DFT results

Q: What does r²SCAN, for one domain at 0 K give for Na2BiCuCl6 (R3, no. 146)?
A: The magnitude of the longitudinal piezoelectric coefficient d_33 along c is 16.5 pC/N.

Task: estimate the r2SCAN meta-GGA result for CsAg3Re4O16 (C2, no. 5).
Answer: E_f -1.54 eV/atom

Task: estimate the r²SCAN, averaged at 300 K result for K2CoInH6 (Fm-3m, no. 225).
Answer: direction-averaged hole mass 0.20 m_e

Q: What does r²SCAN+rVV10 give for Ta2Be2Si (Cmcm, no. 63)?
A: The magnetization M is 0.00 Bohr magnetons per atom.

Q: What does r²SCAN+D4, averaged at 300 K give for LiIBr2 (P42/m, no. 84)?
A: The direction-averaged hole mass is 1.49 m_e.

Q: What does r²SCAN, of the electrons alone, at long wavelengths give for VO2F (Cc, no. 9)?
A: The birefringence Δn is 0.528 and the RI is 2.270.

Task: estimate the r²SCAN+rVV10 result for Zn4SbBr5 (Pmm2, no. 25).
Answer: crystallographic density D_x 4.51 g cm⁻³, energy relative to competing phases 42 meV atom⁻¹ and cohesive energy of the solid 2.42 eV/atom

Task: estimate the r²SCAN+rVV10 result for NaSnBr3 (P31c).
Answer: crystallographic density D_x 4.00 g cm⁻³, energy relative to competing phases 43 meV atom⁻¹ and cohesive energy of the solid 2.98 eV/atom